DFT results

r2SCAN with semicore states run on reduced-density amorphous InGaZnO4 (ρ = 4.75 g cm⁻³), 24 Zn atoms, defect-free quenched configuration #4 (remark: such values missed their lab check; a learned potential made the glass) finished: absolute zinc-67 quadrupolar coupling C_Q averaged over all zinc atoms = 27.8 MHz, mean absolute ⁶⁷Zn C_Q of the 22 ZnO4 sites = 25.7 MHz